According to HSE06 hybrid DFT, neutral antisite Ga on the Au sublattice (GaAu) (site 2 of 3) in intermetallic Sr2Au4Zn3Ga (P-4m2) (30-atom cell) has a N(E) within ~0.4 eV of E_F of 0.347 states/eV per atom.

According to HSE06 hybrid DFT, a Pb atom occupying a Ga lattice site (PbGa) in intermetallic HfZn3Ga3 (R-3m) (1 in 12) has a N(E) within ~0.4 eV of E_F of 0.203 states/eV per atom.

According to optB88-vdW, a neutral Ni vacancy defect (Va(Ni)) (site 2 of 3) in intermetallic VNi7 (P-6m2) (24-atom cell) has a N(E) within ~0.4 eV of E_F of 1.532 states/eV per atom.

At the DFT (PBEsol) level, a Li atom occupying a Ge lattice site (LiGe) in L12 Ni3Ge (1 in 8) shows a N(E) within ~0.4 eV of E_F of 0.865 states/eV per atom, a spin polarisation near the Fermi level of -7.74 %, a net spin magnetisation per cell of 1.606 μB and a max. atomic spin moment m_s of 0.082 μB.

At the HSE06 hybrid DFT level, In3S (R-3m) shows a N(E) within ~0.4 eV of E_F of 0.307 states/eV per atom.

At the r2SCAN meta-GGA level, Sb substituting for Si (next to 1 Mo, 5 Si and 4 W) in TaW2Mo2Si10 (I4/mmm) (2.5% Sb) shows a N(E) within ~0.4 eV of E_F of 0.151 states/eV per atom.

At the OFR2 level, NiTeO (P4/nmm) shows a N(E) within ~0.4 eV of E_F of 0.696 states/eV per atom.

At the DFT (PBEsol) level, an In atom occupying a Sn lattice site (InSn) in intermetallic Ca2Pt2Sn (C2/m) (1 in 6) shows a N(E) within ~0.4 eV of E_F of 0.476 states/eV per atom.

At the optPBE-vdW level, AlGa3NP3 (R3m) shows a N(E) within ~0.4 eV of E_F of 0.076 states/eV per atom.

According to DFT (PBEsol), intermetallic La4Ag3Sn (I4/mmm) has a N(E) within ~0.4 eV of E_F of 1.033 states/eV per atom.

According to r2SCAN meta-GGA, ScFe4Si2 (scandium iron silicide) (P4_2/mnm) (remark: doubtful: it relaxed to a cell whose proportions differ from the given one's by over 8%) has a N(E) within ~0.4 eV of E_F of 0.598 states/eV per atom, a spin polarisation near the Fermi level of -23.02 % and a max. atomic spin moment m_s of 2.537 μB.

According to DFT-LDA, a neutral Sr vacancy defect (VSr) (16-fold site) in intermetallic Sr5Al6 (P-6m2) (33-atom cell) has a N(E) within ~0.4 eV of E_F of 0.663 states/eV per atom.

According to r²SCAN+rVV10, an I atom occupying a Te lattice site (ITe) (next to 1 Nb and 2 W) in NbW2MoTe8 (niobium tungsten molybdenum telluride) (Pmm2) (1 in 16) (remark: doubtful: the average over energy may be far from the value at the Fermi level itself, and can even change the other way) has a N(E) within ~0.4 eV of E_F of 0.233 states/eV per atom.

According to r2SCAN meta-GGA, a Mo atom occupying an Ir lattice site (MoIr) (site 1 of 2) in intermetallic FeIr3 (P4/mmm) (1 in 24) has a N(E) within ~0.4 eV of E_F of 0.898 states/eV per atom, a net spin magnetisation per cell of 0.001 μB and a max. atomic spin moment m_s of 3.089 μB.

According to r2SCAN meta-GGA, a neutral Te vacancy defect (VTe) (site 1 of 3) in Sc5SiTe5 (P-1) (33-atom cell) has a N(E) within ~0.4 eV of E_F of 0.458 states/eV per atom.

According to DFT (PBEsol), a Hg atom occupying an In lattice site (HgIn) (9-fold site) in intermetallic Y3PtIn5 (P31m) (1 in 15) has a N(E) within ~0.4 eV of E_F of 0.349 states/eV per atom.